- bcc Fe (Im-3m), started as bcc: DFT-LDA average DOS within approximately ±0.2 eV of the Fermi level 0.975 states/eV per atom, mean Fermi speed 3.970 10⁵ m/s, spin polarization near the Fermi level 44.96 %, largest atomic spin magnetic moment 2.196 μB [experiment: ordered moment 2.2 μB (bcc, for Fe, 0 K, neutron diffraction)]